Ga4V5 [I4/mmm, No. 139]
functional: r2SCAN meta-GGA
net spin moment: 0.00 μB per atom